Calculated properties

## SnSSe, two-dimensional structure, lattice fixed to that of TiSSe
DFT-HSE06 results
calculated E_g: 0.98 eV

## Pb2AsTaO6 (Amm2)
DFT-PBEsol results
volume per atom: 14.6 Å3/atom